Computed values

Calculations on 2H-stannic sulfide (P-3m1) (+2.4% shear, axes [0001] and [11-20]) with r²SCAN+D3(BJ) yield a theoretical minimum direct band gap of 2.235 eV. When unstrained SnS2 (CdI2 type, P-3m1) is measured, the smallest direct gap is 2.88 eV (single crystal, forbidden direct transitions, optical absorption).
With HSE06, we obtain for reidite (zirconium(IV) silicate) (+1.6% (001) biaxial strain) a theoretical band-gap energy of 5.9 eV. As measured, unstrained ZrSiO4 (body-centred tetragonal, I41/amd) has a band gap of 6.5 eV (approximate).
Calculations on TiAg2 (P4/nmm) with PBEsol yield an E_f of 0.0 eV/atom.
Calculations on hexagonal LaPtSb (lanthanum platinum antimonide) (P6_3mc) with r2SCAN yield an E_f of -1.3 eV/atom.
With r2SCAN, we obtain for Fe7Co (R-3m) a lattice parameter a of 4.033 Å, a cell parameter along the c axis of 19.74 Å, a crystallographic density Dx of 8.059 g/cm³ and a mean distance to the closest neighbouring atom of 2.453 Å.
Calculations on tetragonal ditantalum silicide (I4/mcm) (uniaxial strain ∥ [100]: +1.2%) with LDA (VWN) yield a N(E) within ~0.2 eV of EF of 0.573 states/eV per atom.
Calculations on CsKCd2AsP (C2/m) with r2SCAN yield a volume per atom of 31 Å^3/atom.
With PBEsol, we obtain for CdBeZn2S4 (P3m1) (+4.5% shear strain between [1-100] and [0001]) a static dielectric constant ε0 of 9.
With HSE06, we obtain for monoclinic HPbSeBr (C2/m) a theoretical band-gap energy of 2.3 eV.
Calculations on orthorhombic V-Fe-Rh-Pt compound VFeRhPt (Pmmm) with PBEsol+SOC (remark: doubtful) yield a theoretical band-gap energy of 0.0 eV.
With PBEsol, we obtain for orthorhombic IrSbSe (Pmn2_1) a volume per atom of 21 Å^3/atom.
With HSE06, we obtain for orthorhombic Al4PAsSb2 (Amm2) a theoretical band-gap energy of 1.3 eV.
With PBEsol, we obtain for W2IrPt (I4/mmm) a θD^el of 410.1 K.
Calculations on rhombohedral MgLa2SnO6 (magnesium lanthanum tin oxide) (R-3) (uniaxial strain ∥ [0001]: +2.4%) with r2SCAN yield a mean lateral strain ε_lat of -0.473 %.
Calculations on tetragonal Mg2Cs2PAs (P4mm) with PET-OMAD-S (machine-learned potential) yield a c44 of 13.15 GPa, a Poisson's ratio νH in the Hill approximation of 0.201, an aggregate compressional wave velocity VP of 3.314 km/s, a speed of sound (shear waves, polycrystal) of 2.027 km/s and a θD^el of 216.9 K.
Calculations on TiW2CN2 (Cm) with optB86b-vdW yield a N(E) within ~0.2 eV of EF of 0.111 states/eV per atom.
With GLLB-SC, we obtain for tetragonal AlB2As3 (I-4m2) a theoretical minimum direct band gap of 1.176 eV.
With TM, we obtain for Cu2AgVTe4 (P-42m) a volume per atom of 26 Å^3/atom.
Calculations on Al2S2Se (I41md) with LDA yield an E_f of -1.0 eV/atom.
Calculations on tetragonal TaCs2SBr5 (I4mm) with PET-OMat-S+D3(BJ) (machine-learned potential) (remark: without LO-TO splitting) yield a maximum zone-center phonon frequency (no LO-TO splitting) of 464 1/cm.
Calculations on cubic LiZrRhGe (lithium zirconium rhodium germanide) (F-43m) with PBEsol yield an E_f of -0.8 eV/atom.
With PBEsol, we obtain for Mn4InAl (Cmmm) a θD^el of 513.8 K.
Calculations on orthorhombic Ga4Al2PAs5 (Pmm2) with DD-RSH-CAM yield a theoretical band-gap energy of 2.0 eV.
Calculations on triclinic Cu3Ag3O2 (copper silver oxide) (P1) with MACE-MPA-0 (machine-learned potential) yield an E_f of -0.2 eV/atom.